[HSE06 hybrid DFT] m-ZrO2, Nb-on-Zr substitution (NbZr), minimum-energy configuration at every charge state (remark: the supercell may bias an open shell's anisotropy; not checked against measurements): defect level E(0/-1) − Ev, hydrostatic strain with ΔV/V₀ = -1.5% = 4.548 eV, defect level E(0/-1) − Ev, hydrostatic strain with ΔV/V₀ = +1.5% = 4.435 eV, thermodynamic transition level ε(0/-1) relative to the valence band maximum under -2% biaxial strain in the (001) plane = 4.711 eV, thermodynamic transition level ε(0/-1) relative to the valence band maximum under +2% biaxial strain in the (001) plane = 4.310 eV, ε(0/-1) − E_VBM under [100] uniaxial stress at -1% strain = 4.543 eV, ε(0/-1) − E_VBM under [100] uniaxial stress at +1% strain = 4.425 eV
[r²SCAN + T-matrix and Boltzmann transport] bixbyite In₂O₃, erbium substitutional on indium, C2-symmetric In site, neutral, 1e20 defects/cm³, 300 K, relaxation-time approximation (remark: this method missed its lab check): phonon frequency at 50% cumulative lattice thermal conductivity = 1.5 THz, phonon mean free path Λ corresponding to a normalized cumulative thermal conductivity of 50% = 120 nm
[binary-encounter-Bethe (BEB) theory on Hartree-Fock orbitals with an ωB97M-V threshold] gaseous InFI, name: fluoroiodoindium (remark: not checked against measurements): 70 eV total electron ionisation (EI) cross-section = 9.57 Å², 100 eV total electron ionisation (EI) cross-section = 9.23 Å², 200 eV total electron ionisation (EI) cross-section = 7.42 Å², 500 eV total electron ionisation (EI) cross-section = 4.51 Å², 1000 eV total electron ionisation (EI) cross-section = 2.79 Å²
[r²SCAN+rVV10] single Ir adatom on Ir(111) with 3% in-plane biaxial tension (remark: not checked against measurements; the program warned about an electronic state): ΔE_hop, easy direction = 0.666 eV
[r²SCAN+rVV10] orthorhombic (Pca2_1) ZrO2(001) ferroelectric capacitor with W(110) electrodes at zero bias, body-centred cubic W strained onto a film of 8 cation planes, atomically abrupt contacts, single-domain state, zero of polarisation at cubic fluorite (remark: not checked against measurements): bulk-normalized out-of-plane polarization at the film's midplane = 105 %
[r²SCAN+rVV10//rev-vdW-DF2] cyclo[C(CH2CH3)(SiH3)CHCHCHCH] adsorbed on Ru/Si-terminated CsCl-type RuSi(110) (remark: the same calculation in rev-vdW-DF2 missed its lab check): adsorption energy E_ads (negative = bound) = -2.72 eV, formation energy taking CH4(g), SiH4(g) and H2(g) as reference states = 5.44 eV
[HSE06 hybrid DFT] zinc-blende InP, vacancy-vacancy pair (VP–VIn), charge +1, spin 1/2, about Cs symmetry, nucleus: P with 4 In at 2.56 Å, 4.09 Å from the atom with the most spin, mean of 2 alike (remark: the isotropic part lacks core polarization): ³¹P Fermi contact hyperfine constant = 27.2 MHz, b(³¹P) (A∥ = a + 2b) = 16.5 MHz
[HSE06 hybrid DFT] diamond cubic Si (space group Fd-3m), interstitial Al, charge +2, spin 1/2, about Td symmetry, nucleus: Si with 4 Si at 2.36 to 2.43 Å and 1 Al at 2.48 Å, 2.48 Å from the atom with the most spin, mean of 4 alike (remark: the isotropic part lacks core polarization): ²⁹Si HFC Axx (principal value of smallest magnitude) = -56.0 MHz, ²⁹Si principal hyperfine coupling constant (intermediate in magnitude) = -58.2 MHz, ²⁹Si principal hyperfine coupling constant of largest magnitude = -58.2 MHz
[r2SCAN meta-GGA] monoclinic (P21/c) HfO2 with Sc on 12.5% of cation sites and F on 6.25% of anion sites, fully relaxed Hf28Sc4O60F4 supercell, one special quasi-random structure (remark: not checked against measurements): E − E_Pca2_1 = -60.1 meV per formula unit
[B2GP-PLYP-D3(BJ)//ωB97X-D3(BJ)] the gas-phase ion-pair formation e⁻ + InF3(py) → InF2(py)⁺ + F⁻ + e⁻, py: pyridine (remark: not checked against measurements): thermodynamic energy threshold E_thr at 0 K = 8.31 eV
[r²SCAN-D4/SMD//B3LYP-D4 with no outer waters] reaction [Pb(H2O)6]²⁺ + C6H5N3 ⇌ [Pb(C6H5N3)(H2O)4]²⁺ + 2 H2O in aqueous solution, ligand, in any protonation state: benzotriazole (remark: the same calculation in ωB97M-V/SMD missed its lab check; the method's mean absolute error on like measurements is 8.8 log units): log10 of the association constant at 25 °C = -1.8
[rev-vdW-DF2//r²SCAN+rVV10] GeCl2 on hydroxylated α-cristobalite SiO2(101) with 4.9 Q3 silanols per nm², not dissociated, surface concentration 0.61E14 cm-2 (remark: the same calculation in r2SCAN+rVV10 missed its lab check): adsorption energy (negative if bound) = -0.83 eV